Simulation summary

Within HSE, an Al-on-B substitution in zincblende BP (#216) is found to have a minimum Al–P interatomic distance in charge state 0 of 2.18 angstrom and a magnitude of the Al displacement from its lattice site for defect charge 0 of 0.01 angstrom.